monoclinic Ta2Ir2SnSi (No. 6)
functional: r²SCAN
electron mass (along [101]): 0.29 m_e
electron mass (along b): 0.33 m_e
electron mass (along [10−1]): 0.33 m_e

hexagonal AlRhO3 (No. 194)
functional: r2SCAN shifted to the HSE06 gap
refractive index at 589 nm (across c): 2.39
refractive index at 589 nm (along c): 2.12

K2SrZnBi2 (Pmc21)
functional: r2SCAN+rVV10
volume: 33.4 Å³/atom

triclinic ZnAl2Se3S (No. 1)
functional: r²SCAN
electron effective mass: 0.26 m_e

trigonal Ba2Mg12Sn7 (No. 147)
functional: r²SCAN
energy above hull: 0.0 meV/atom
cohesive energy: 2.65 eV/atom
density: 4.17 g/cm³
formation energy with spin-orbit coupling: -0.394 eV/atom

trigonal K3USi2O8 (No. 164)
functional: r2SCAN+U
sizes of spin moments (with spin-orbit coupling, U): 0.83 μB
net spin moment (with spin-orbit coupling): 0.94 μB per formula unit

triclinic C12H10CoN4O6V2 (No. 2)
functional: r2SCAN+rVV10
Curie Weiss temperature: -22 K

NaAgMnTe3 (P21/m)
functional: r2SCAN+rVV10
sizes of spin moments (with spin-orbit coupling, Mn): 3.88 μB
net spin moment (with spin-orbit coupling): 3.31 μB per formula unit